Rb2Tl2BrCl5 in I4mm
functional: PW91
remark: doubtful: it includes the strain energy of another functional's geometry
formation energy from the elements: -1.31 eV per atom

ordered Sn0.125Ge0.875 in Amm2, neutral vacancy on the germanium sublattice (site 3 of 5), 32-atom cell, Sn-rich
functional: DFT-PBE
formation energy: 1.29 eV

ScAlN2 in Pmn21
functional: DFT-PBEsol
D_calc: 3.567 g cm⁻³
mean nearest-neighbor separation: 1.966 Å
a: 3.386 Å
unit-cell edge length b: 6.096 Å
mean nearest-neighbour (NN) distance of scandium for a coordination number of 4: 2.122 Å

TaNbO5 (010) in P2_1/m, 9.6 Å film
functional: DFT-PBE
E_vac − E_CBM: 4.04 eV

ordered Mg0.5Cd0.5Te (11-20) in R3m, 9.3 Å film
functional: DFT-PBE
E_vac − E_CBM: 3.71 eV

zinc-blende AlAs in F-43m, Mg substituting for Al, 1 in 16
functional: DFT-PBEsol
remark: doubtful: it includes the strain energy of another functional's geometry
substitutional energy: 0.89 eV

ScZnInO4 in R3m, neutral antisite indium on the scandium sublattice, under +3% of biaxial strain in the (0001) plane, 28-atom cell
functional: r2SCAN0
calculated largest gap near EF: 4.172 eV
calculated energy gap between occupied and unoccupied states: 4.172 eV

iron palladium (FePd) in R-3m, manganese substituting for iron, 1 in 16
functional: PET-OMat-S (machine-learned potential)
substitutional energy: -0.17 eV

Lu in P63/mmc, (11-20) surface, 10.5 Å film
functional: DFT-PBE
surface formation energy: 1.13 J m⁻²

2H-WSSe, 2D sheet, 1 layer
functional: DFT (LDA)
harmonic average of the effective mass of holes over crystal directions: 0.469 m0

Ca4Se3O in Pm-3m
functional: DFT-PBEsol
conduction-band effective mass: 0.38 m0

diindium pentatelluride (In2Te5) in I4/m, (100) face, 8.0 Å film
functional: DFT-PBEsol
E_vac − E_CBM: 4.14 eV